Calculated properties

the first transition state in the aqueous cleavage of the In-N bond of In(OH)2(H2O)-NHIn(OH)2(H2O) (a cluster model of InN) by HF, 3 further explicit waters, etchant at 1 mol/L, a path on which the metal first binds the new group; at this point: In-F forms by B3LYP-D4/C-PCM → In-N distance (bond to the leaving group) 2.156 Å, magnitude of the imaginary frequency 105 cm-1, In-F distance (forming bond) 2.799 Å, angle between the forming bond and the bond to the leaving group 79 degrees
the first intermediate in the aqueous cleavage of the In-N bond of [In(OH)3-NH2]⁻ (a cluster model of InN in an alkali) by HF2⁻, 3 further explicit waters, etchant at 1 mol/L, a path on which the metal first binds the new group; at this point: with the bond whole and a new group other than water on the metal by B3LYP-D4/C-PCM (remark: continuum solvation is poor at so high a charge) → In-N distance (bond to the leaving group) 2.235 Å, In-F distance (new bond) 2.169 Å, angle between the new bond and the bond to the leaving group 85 degrees
intermediate in the aqueous oxidation of the In-N bond of InCl2(H2O)-NH2 (a cluster model of InN) by H2O2, 3 further explicit waters, etchant at 1 mol/L, multistep oxidation; at this point: with the bond whole and a new group other than water on the metal by B3LYP-D4/C-PCM → In-N distance (bond to the leaving group) 2.265 Å
gaseous [In(NMe2)]2 by PBE0-D3(BJ) → In-N distance (centre to ligand) 2.347 Å, intrinsic atomic orbital charge on the central In 0.37 e, Bader charge on the central In 0.62 e, distance between the two central atoms 3.584 Å
TS1 (In(OH)2(H2O)-NH2 + HBr, In–N cleavage, InN cluster model, aq.), 3 further explicit waters, etchant at 1 mol/L, its parts already together, a path on which the metal first binds the new group; at this point: In-Br forms by B3LYP-D4/C-PCM → In-N distance (bond to the leaving group) 2.222 Å, magnitude of the imaginary frequency 43 cm-1, In-Br distance (forming bond) 3.386 Å, angle between the forming bond and the bond to the leaving group 150 degrees
gaseous In(NH3), name: ammineindium by ωB97X-D3(BJ) → In-N distance 2.648 Å
gaseous In(NMe3), name: (trimethylamine)indium by ωB97X-D3(BJ) → In-N distance 2.556 Å